PBEsol+D3 predicts that In4PAsBiSb [Pm] has an energy of mixing from In4PAsSb2 and In4PAsBi2 in the Amm2 structure of 1.755 meV/atom.